Relaxed structures from a DFT study of Mn on Pt's site at the top of the slip by 1/6[11-2] on (111) in Pt (Fm-3m)

They can include metastable forms and reference structures, such as a clean host or a free molecule. Learned potentials proposed many of the starting structures, and made any amorphous part.

A guest at one site (MnPt119, net moment 7.7 μB), relaxed in r2SCAN with the slip held:
120
Lattice="8.3613 -4.8274 0 0 9.6548 0 -0.1672 1.5126 22.8473" pbc="T T T"
Pt 5.558 -1.603 1.1
Pt 8.348 -1.601 1.098
Pt 1.408 0.814 1.122
Pt 4.166 0.814 1.122
Pt 6.954 0.815 1.1
Pt 2.787 3.201 1.123
Pt 5.587 3.226 1.098
Pt 1.391 5.615 1.101
Pt 4.184 5.615 1.101
Pt 6.982 5.643 1.1
Pt 2.787 8.03 1.098
Pt 0.016 8.052 1.1
Pt 4.167 -0.781 3.368
Pt 6.969 -0.804 3.369
Pt 0.03 1.609 3.368
Mn 2.787 1.607 3.364
Pt 5.544 1.608 3.368
Pt 1.408 3.999 3.369
Pt 4.165 3.999 3.369
Pt 6.967 4.023 3.369
Pt -0.001 6.437 3.369
Pt 2.787 6.438 3.37
Pt 5.576 6.437 3.37
Pt 1.407 8.874 3.368
Pt 6.984 -2.425 5.634
Pt 2.787 0.019 5.609
Pt 5.589 -0.008 5.635
Pt 1.41 2.404 5.61
Pt 4.164 2.404 5.609
Pt 6.951 2.402 5.634
Pt 0.018 4.821 5.635
Pt 2.787 4.843 5.637
Pt 5.556 4.821 5.635
Pt 1.39 7.26 5.634
Pt 4.184 7.26 5.635
Pt -0.014 9.647 5.636
Pt 5.575 -1.61 7.907
Pt 1.394 0.804 7.887
Pt 4.181 0.805 7.886
Pt 6.969 0.804 7.907
Pt -0.006 3.222 7.916
Pt 2.788 3.218 7.887
Pt 5.58 3.222 7.915
Pt 1.393 5.632 7.908
Pt 4.18 5.633 7.908
Pt 6.967 5.632 7.908
Pt -0.001 8.045 7.907
Pt 2.787 8.038 7.915
Pt 4.176 -0.804 10.205
Pt 6.959 -0.799 10.217
Pt 0.002 1.612 10.206
Pt 2.787 1.609 10.192
Pt 5.572 1.613 10.205
Pt 1.392 4.019 10.207
Pt 4.183 4.02 10.207
Pt 6.975 4.027 10.216
Pt 0.001 6.436 10.208
Pt 2.788 6.428 10.217
Pt 5.574 6.437 10.208
Pt 1.396 8.85 10.205
Pt 5.409 -1.705 12.545
Pt 8.196 -1.707 12.55
Pt 1.227 0.708 12.542
Pt 4.013 0.708 12.541
Pt 6.801 0.708 12.547
Pt 2.62 3.121 12.545
Pt 5.405 3.121 12.549
Pt 8.193 3.122 12.546
Pt 1.227 5.535 12.549
Pt 4.012 5.536 12.549
Pt 6.799 5.536 12.547
Pt 2.62 7.949 12.548
Pt 8.195 -3.316 14.847
Pt 4.014 -0.9 14.844
Pt 6.802 -0.901 14.847
Pt 2.62 1.512 14.848
Pt 5.406 1.512 14.846
Pt 8.194 1.513 14.845
Pt 6.799 3.926 14.846
Pt 2.62 6.341 14.849
Pt 5.407 6.34 14.845
Pt 1.226 8.755 14.845
Pt 1.227 3.926 14.851
Pt 4.012 3.926 14.851
Pt 6.8 -2.51 17.114
Pt 2.62 -0.095 17.116
Pt 5.406 -0.097 17.113
Pt 8.194 -0.097 17.118
Pt 1.227 2.318 17.121
Pt 4.013 2.318 17.121
Pt 6.801 2.317 17.114
Pt 2.62 4.73 17.121
Pt 5.407 4.731 17.117
Pt 8.195 4.73 17.113
Pt 1.226 7.144 17.114
Pt 4.014 7.144 17.114
Pt 5.406 -1.706 19.387
Pt 8.196 -1.707 19.393
Pt 1.226 0.712 19.392
Pt 4.014 0.712 19.392
Pt 6.806 0.704 19.381
Pt 2.62 3.122 19.405
Pt 5.405 3.12 19.392
Pt 8.194 3.121 19.387
Pt 1.229 5.534 19.392
Pt 4.011 5.534 19.392
Pt 6.795 5.532 19.381
Pt 2.62 7.956 19.381
Pt 8.186 -3.319 21.657
Pt 4.015 -0.901 21.665
Pt 6.801 -0.901 21.666
Pt 2.62 1.512 21.687
Pt 5.416 1.508 21.657
Pt 8.195 1.514 21.665
Pt 1.227 3.926 21.687
Pt 4.013 3.926 21.687
Pt 6.8 3.926 21.665
Pt 2.62 6.35 21.658
Pt 5.406 6.341 21.665
Pt 1.225 8.754 21.665

A guest at one site (MnPt119, net moment 6.2 μB), relaxed in r2SCAN with the slip held:
120
Lattice="8.3613 -4.8274 0 0 9.6548 0 -0.1672 1.5126 22.8473" pbc="T T T"
Pt 5.573 -1.609 1.09
Pt 1.395 0.805 1.099
Pt 4.18 0.805 1.099
Pt 6.967 0.805 1.09
Pt 0.001 3.218 1.096
Pt 2.787 3.217 1.102
Pt 5.573 3.218 1.096
Pt 1.393 5.631 1.091
Pt 4.18 5.631 1.091
Pt 6.968 5.632 1.09
Pt 0.001 8.046 1.089
Pt 2.787 8.047 1.092
Pt 4.181 -0.802 3.374
Pt 6.974 -0.808 3.361
Pt 0.004 1.607 3.374
Pt 2.788 1.609 3.393
Pt 5.571 1.607 3.376
Pt 1.397 4.022 3.376
Pt 4.177 4.021 3.377
Pt 6.961 4.02 3.361
Pt 0 6.437 3.365
Pt 2.787 6.444 3.36
Pt 5.574 6.436 3.365
Pt 1.394 8.854 3.373
Pt 6.968 -2.413 5.639
Pt 5.578 -0.003 5.637
Pt 6.967 2.415 5.64
Pt -0.001 4.828 5.641
Pt 2.787 4.832 5.639
Pt 5.575 4.827 5.641
Pt 1.394 7.241 5.639
Pt 4.181 7.239 5.641
Pt -0.004 9.653 5.634
Pt 2.788 0.001 5.672
Pt 1.395 2.414 5.673
Pt 4.179 2.412 5.677
Pt 5.558 -1.601 7.91
Pt 6.953 0.817 7.91
Pt -0.014 3.228 7.915
Pt 5.588 3.228 7.919
Pt 1.392 5.613 7.911
Pt 4.184 5.613 7.912
Pt 6.981 5.644 7.908
Pt 2.787 8.027 7.914
Pt 0.016 8.052 7.908
Pt 1.41 0.813 7.955
Pt 4.164 0.814 7.96
Pt 2.788 3.198 7.961
Pt 4.16 -0.78 10.211
Pt 6.964 -0.798 10.204
Pt 0.02 1.617 10.206
Mn 2.774 1.604 10.246
Pt 5.552 1.617 10.217
Pt 1.404 3.993 10.215
Pt 4.175 3.998 10.219
Pt 6.977 4.028 10.201
Pt 0.006 6.432 10.198
Pt 2.791 6.429 10.205
Pt 5.572 6.444 10.199
Pt 1.412 8.864 10.205
Pt 5.393 -1.71 12.539
Pt 8.187 -1.71 12.541
Pt 1.234 0.712 12.515
Pt 4.028 0.71 12.515
Pt 6.798 0.706 12.544
Pt 2.629 3.133 12.517
Pt 5.416 3.127 12.547
Pt 8.198 3.121 12.535
Pt 1.214 5.525 12.541
Pt 4.011 5.534 12.545
Pt 6.802 5.539 12.535
Pt 2.613 7.945 12.541
Pt 8.199 -3.312 14.837
Pt 4.009 -0.904 14.844
Pt 6.796 -0.9 14.841
Pt 2.623 1.513 14.818
Pt 5.405 1.516 14.844
Pt 8.192 1.515 14.845
Pt 1.222 3.924 14.845
Pt 4.015 3.923 14.846
Pt 6.806 3.929 14.84
Pt 2.618 6.335 14.842
Pt 5.408 6.338 14.845
Pt 1.23 8.756 14.836
Pt 6.801 -2.509 17.113
Pt 2.62 -0.095 17.105
Pt 5.405 -0.097 17.111
Pt 8.19 -0.094 17.117
Pt 1.227 2.317 17.107
Pt 4.011 2.316 17.11
Pt 6.801 2.32 17.115
Pt 2.619 4.73 17.114
Pt 5.41 4.73 17.117
Pt 8.197 4.732 17.107
Pt 1.227 7.144 17.113
Pt 4.013 7.14 17.116
Pt 5.407 -1.706 19.385
Pt 8.195 -1.705 19.388
Pt 1.228 0.709 19.382
Pt 4.011 0.709 19.383
Pt 6.798 0.709 19.386
Pt 2.619 3.121 19.388
Pt 5.406 3.122 19.388
Pt 8.195 3.123 19.384
Pt 1.227 5.535 19.39
Pt 4.013 5.534 19.39
Pt 6.803 5.536 19.385
Pt 2.62 7.948 19.385
Pt 8.195 -3.315 21.661
Pt 4.013 -0.901 21.659
Pt 6.801 -0.901 21.662
Pt 2.62 1.512 21.666
Pt 5.406 1.513 21.661
Pt 8.194 1.513 21.662
Pt 1.227 3.926 21.669
Pt 4.013 3.927 21.668
Pt 6.8 3.926 21.662
Pt 2.62 6.34 21.665
Pt 5.407 6.34 21.662
Pt 1.226 8.754 21.658

A guest at one site (MnPt119, net moment 8 μB), relaxed in r2SCAN with the slip held:
120
Lattice="8.3613 -4.8274 0 0 9.6548 0 -0.1672 1.5126 22.8473" pbc="T T T"
Pt 5.581 -1.613 1.085
Pt 1.394 0.804 1.115
Pt 4.178 0.803 1.098
Pt 6.968 0.805 1.091
Pt 0.003 3.216 1.099
Pt 2.784 3.216 1.099
Pt 5.567 3.215 1.086
Pt 1.394 5.639 1.086
Pt 4.18 5.632 1.091
Pt 6.97 5.63 1.099
Pt 0 8.05 1.098
Pt 2.787 8.05 1.097
Pt 4.188 -0.809 3.363
Pt 6.967 -0.804 3.37
Pt 0.001 1.609 3.397
Pt 2.787 1.609 3.397
Pt 5.575 1.609 3.37
Pt 1.393 4.03 3.365
Pt 4.181 4.024 3.37
Pt 6.961 4.019 3.364
Pt -0.001 6.436 3.37
Pt 2.787 6.436 3.37
Pt 5.574 6.436 3.37
Pt 1.394 8.85 3.397
Pt 6.952 -2.404 5.647
Pt 5.556 0.013 5.646
Pt 4.196 2.423 5.647
Pt 6.989 2.423 5.645
Pt -0.004 4.806 5.646
Pt 2.79 4.805 5.647
Pt 5.592 4.84 5.646
Pt 1.394 7.223 5.647
Pt 4.16 7.249 5.645
Pt 2.769 0.011 5.679
Pt 1.393 2.391 5.681
Pt 0.019 9.667 5.68
Pt 5.568 -1.606 7.905
Pt 4.151 0.807 7.913
Pt 6.967 0.804 7.9
Pt 0.01 3.194 7.914
Pt 2.774 3.192 7.914
Pt 5.579 3.221 7.904
Pt 1.394 5.625 7.905
Pt 4.181 5.632 7.9
Pt 6.997 5.635 7.912
Pt 0.017 8.069 7.911
Pt 2.771 8.067 7.912
Mn 1.398 0.806 7.951
Pt 4.186 -0.808 10.206
Pt 6.98 -0.811 10.199
Pt 0 1.6 10.188
Pt 2.798 1.616 10.191
Pt 5.573 1.6 10.195
Pt 1.393 4.028 10.208
Pt 4.171 4.027 10.197
Pt 6.958 4.016 10.206
Pt -0.004 6.443 10.197
Pt 5.578 6.429 10.196
Pt 2.787 6.45 10.198
Pt 1.386 8.856 10.187
Pt 5.409 -1.706 12.539
Pt 8.196 -1.698 12.549
Pt 1.223 0.706 12.526
Pt 4.011 0.706 12.542
Pt 6.8 0.71 12.539
Pt 2.616 3.12 12.544
Pt 5.405 3.12 12.536
Pt 8.194 3.121 12.545
Pt 1.228 5.538 12.541
Pt 4.014 5.533 12.54
Pt 6.799 5.536 12.544
Pt 2.627 7.946 12.547
Pt 8.197 -3.316 14.841
Pt 4.017 -0.902 14.847
Pt 6.803 -0.902 14.844
Pt 2.617 1.511 14.841
Pt 5.404 1.512 14.84
Pt 8.194 1.515 14.843
Pt 4.011 3.924 14.842
Pt 6.797 3.925 14.843
Pt 2.621 6.342 14.844
Pt 5.41 6.339 14.842
Pt 1.227 8.756 14.84
Pt 1.227 3.93 14.85
Pt 6.802 -2.51 17.115
Pt 2.619 -0.096 17.112
Pt 5.407 -0.097 17.112
Pt 8.194 -0.095 17.117
Pt 1.226 2.318 17.116
Pt 4.012 2.317 17.114
Pt 6.799 2.316 17.111
Pt 2.62 4.732 17.115
Pt 5.407 4.73 17.112
Pt 8.194 4.731 17.112
Pt 1.226 7.145 17.112
Pt 4.015 7.143 17.113
Pt 5.407 -1.706 19.386
Pt 8.194 -1.706 19.393
Pt 1.226 0.708 19.39
Pt 4.013 0.708 19.386
Pt 6.8 0.708 19.384
Pt 2.62 3.122 19.392
Pt 5.407 3.122 19.385
Pt 8.194 3.122 19.384
Pt 1.226 5.535 19.388
Pt 4.014 5.535 19.384
Pt 6.801 5.535 19.386
Pt 2.619 7.95 19.384
Pt 8.195 -3.315 21.67
Pt 4.012 -0.901 21.66
Pt 6.801 -0.901 21.665
Pt 2.619 1.513 21.669
Pt 5.407 1.514 21.661
Pt 8.194 1.512 21.661
Pt 1.226 3.925 21.67
Pt 4.013 3.926 21.665
Pt 6.801 3.926 21.66
Pt 2.62 6.339 21.661
Pt 5.407 6.341 21.661
Pt 1.226 8.754 21.664

A guest at one site (MnPt119, net moment 7.9 μB), relaxed in r2SCAN with the slip held:
120
Lattice="8.3613 -4.8274 0 0 9.6548 0 -0.1672 1.5126 22.8473" pbc="T T T"
Pt 5.574 -1.609 1.095
Pt 1.393 0.804 1.116
Pt 4.19 0.8 1.086
Pt 6.969 0.805 1.095
Pt 0.001 3.218 1.117
Pt 2.787 3.218 1.117
Pt 5.574 3.218 1.095
Pt 1.394 5.641 1.088
Pt 4.18 5.633 1.095
Pt 6.958 5.627 1.087
Pt -0.001 8.046 1.095
Pt 2.788 8.046 1.094
Pt 4.163 -0.798 3.376
Pt 6.954 -0.797 3.374
Pt 0.015 1.618 3.398
Pt 2.772 1.618 3.398
Pt 5.56 1.62 3.376
Pt 1.394 4.004 3.4
Pt 4.194 4.031 3.375
Pt 6.985 4.029 3.376
Pt -0.003 6.418 3.377
Pt 2.79 6.419 3.377
Pt 5.588 6.448 3.377
Pt 1.393 8.834 3.374
Pt 6.997 -2.414 5.641
Pt 2.773 0.026 5.64
Pt 5.574 -0.001 5.642
Mn 1.394 2.414 5.642
Pt 4.151 2.414 5.641
Pt 6.967 2.413 5.643
Pt 0.015 4.802 5.642
Pt 2.773 4.803 5.642
Pt 5.574 4.827 5.643
Pt 1.393 7.242 5.642
Pt 4.181 7.242 5.643
Pt 0.014 9.679 5.641
Pt 5.589 -1.621 7.904
Pt 1.395 0.824 7.877
Pt 4.194 0.797 7.904
Pt 6.985 0.798 7.904
Pt 0.017 3.21 7.88
Pt 2.77 3.208 7.881
Pt 5.559 3.206 7.904
Pt 1.393 5.648 7.906
Pt 4.162 5.625 7.905
Pt 6.954 5.624 7.905
Pt -0.003 8.064 7.904
Pt 2.79 8.064 7.903
Pt 4.171 -0.806 10.208
Pt 6.949 -0.796 10.217
Pt 0.003 1.611 10.182
Pt 2.785 1.612 10.183
Pt 5.571 1.614 10.208
Pt 1.395 4.021 10.185
Pt 4.201 4.035 10.217
Pt 6.977 4.023 10.207
Pt -0.004 6.429 10.21
Pt 2.789 6.431 10.21
Pt 5.579 6.443 10.208
Pt 1.391 8.831 10.216
Pt 5.405 -1.704 12.549
Pt 8.195 -1.707 12.536
Pt 1.227 0.709 12.534
Pt 4.011 0.711 12.539
Pt 2.62 3.12 12.533
Pt 8.195 3.12 12.549
Pt 1.226 5.531 12.544
Pt 6.803 5.538 12.542
Pt 6.798 0.709 12.553
Pt 5.408 3.124 12.551
Pt 4.014 5.535 12.553
Pt 2.62 7.947 12.552
Pt 8.196 -3.315 14.842
Pt 4.016 -0.901 14.846
Pt 6.805 -0.903 14.847
Pt 2.619 1.513 14.841
Pt 5.406 1.512 14.846
Pt 8.195 1.513 14.849
Pt 1.226 3.926 14.844
Pt 4.009 3.925 14.847
Pt 6.799 3.927 14.845
Pt 2.619 6.341 14.849
Pt 5.408 6.339 14.847
Pt 1.226 8.756 14.844
Pt 6.802 -2.511 17.114
Pt 2.62 -0.096 17.112
Pt 5.408 -0.097 17.114
Pt 8.194 -0.096 17.12
Pt 1.227 2.317 17.116
Pt 4.013 2.317 17.114
Pt 6.8 2.317 17.115
Pt 2.62 4.731 17.12
Pt 5.406 4.73 17.114
Pt 8.194 4.731 17.112
Pt 1.226 7.145 17.116
Pt 4.014 7.144 17.116
Pt 5.407 -1.705 19.386
Pt 8.195 -1.705 19.392
Pt 1.226 0.709 19.387
Pt 4.012 0.708 19.385
Pt 6.8 0.707 19.39
Pt 2.62 3.122 19.392
Pt 5.407 3.122 19.386
Pt 8.194 3.121 19.386
Pt 1.226 5.534 19.393
Pt 4.014 5.535 19.39
Pt 6.802 5.535 19.385
Pt 2.62 7.949 19.386
Pt 8.194 -3.312 21.667
Pt 4.013 -0.901 21.663
Pt 6.803 -0.903 21.668
Pt 2.62 1.516 21.667
Pt 5.413 1.509 21.657
Pt 8.197 1.511 21.668
Pt 1.226 3.926 21.681
Pt 4.011 3.925 21.668
Pt 6.801 3.926 21.663
Pt 2.617 6.339 21.668
Pt 5.401 6.337 21.657
Pt 1.226 8.76 21.656

A guest at one site (MnPt119, net moment 7.7 μB), relaxed in r2SCAN with the slip held:
120
Lattice="8.3613 -4.8274 0 0 9.6548 0 -0.1672 1.5126 22.8473" pbc="T T T"
Pt 5.575 -1.609 1.093
Mn 1.394 0.806 1.091
Pt 4.152 0.804 1.092
Pt 6.967 0.804 1.093
Pt 0.015 3.194 1.094
Pt 2.773 3.194 1.094
Pt 5.574 3.218 1.093
Pt 1.393 5.632 1.094
Pt 4.181 5.632 1.093
Pt 6.997 5.631 1.093
Pt 0.014 8.07 1.092
Pt 2.773 8.07 1.092
Pt 0.015 1.599 3.338
Pt 2.771 1.599 3.338
Pt 1.393 8.867 3.338
Pt 4.194 -0.812 3.363
Pt 6.985 -0.811 3.362
Pt 5.559 1.598 3.361
Pt 1.394 4.039 3.364
Pt 4.164 4.017 3.362
Pt 6.954 4.015 3.364
Pt 5.589 6.426 3.362
Pt -0.003 6.454 3.362
Pt 2.791 6.455 3.362
Pt 6.961 -2.409 5.647
Pt 2.786 0 5.618
Pt 5.574 0.001 5.639
Pt 1.394 2.413 5.618
Pt 4.187 2.418 5.646
Pt 6.967 2.413 5.639
Pt 0 4.828 5.64
Pt 2.788 4.828 5.64
Pt 5.574 4.828 5.639
Pt 1.394 7.232 5.646
Pt 4.182 7.241 5.639
Pt 0.001 9.655 5.618
Pt 5.568 -1.606 7.916
Pt 1.394 0.805 7.894
Pt 4.177 0.806 7.905
Pt 6.968 0.804 7.909
Pt 0 3.215 7.907
Pt 2.787 3.215 7.906
Pt 5.58 3.222 7.915
Pt 1.393 5.625 7.916
Pt 4.181 5.632 7.91
Pt 6.971 5.634 7.905
Pt 0.003 8.047 7.904
Pt 2.784 8.047 7.904
Pt 4.18 -0.804 10.207
Pt 6.968 -0.805 10.212
Pt 0 1.609 10.208
Pt 2.787 1.611 10.206
Pt 5.575 1.608 10.209
Pt 1.394 4.023 10.21
Pt 4.181 4.023 10.212
Pt 6.967 4.021 10.207
Pt 0 6.436 10.21
Pt 2.787 6.436 10.21
Pt 5.574 6.436 10.21
Pt 1.393 8.853 10.205
Pt 5.408 -1.705 12.547
Pt 1.226 0.706 12.549
Pt 4.014 0.708 12.544
Pt 6.801 0.709 12.548
Pt 5.406 3.122 12.547
Pt 8.194 3.123 12.544
Pt 1.226 5.535 12.549
Pt 4.013 5.536 12.548
Pt 6.8 5.536 12.546
Pt 2.62 7.95 12.544
Pt 8.195 -1.707 12.551
Pt 2.619 3.12 12.55
Pt 4.013 -0.901 14.845
Pt 6.802 -0.902 14.849
Pt 5.406 1.513 14.845
Pt 8.193 1.513 14.846
Pt 4.011 3.926 14.848
Pt 6.801 3.926 14.845
Pt 2.621 6.34 14.846
Pt 5.408 6.341 14.846
Pt 1.226 8.754 14.848
Pt 8.195 -3.315 14.852
Pt 2.619 1.512 14.851
Pt 1.226 3.925 14.853
Pt 6.803 -2.512 17.121
Pt 2.62 -0.093 17.12
Pt 5.413 -0.101 17.109
Pt 8.197 -0.098 17.121
Pt 1.226 2.318 17.133
Pt 4.011 2.315 17.12
Pt 6.801 2.317 17.115
Pt 2.617 4.73 17.12
Pt 5.401 4.727 17.109
Pt 8.194 4.734 17.12
Pt 4.013 7.144 17.115
Pt 1.226 7.152 17.109
Pt 5.407 -1.706 19.39
Pt 8.195 -1.706 19.411
Pt 1.226 0.709 19.411
Pt 4.021 0.704 19.382
Pt 6.8 0.708 19.39
Pt 2.619 3.122 19.411
Pt 5.407 3.121 19.389
Pt 8.193 3.121 19.389
Pt 1.226 5.545 19.382
Pt 4.014 5.536 19.39
Pt 6.793 5.531 19.382
Pt 2.621 7.949 19.389
Pt 3.997 -0.895 21.67
Pt 6.788 -0.893 21.669
Pt -0.152 1.521 21.694
Pt 2.605 1.521 21.694
Pt 5.393 1.524 21.67
Pt 8.191 1.495 21.671
Pt 1.226 3.909 21.694
Pt 4.026 3.935 21.669
Pt 6.817 3.933 21.67
Pt 2.623 6.323 21.671
Pt 5.421 6.351 21.67
Pt 1.226 8.738 21.668
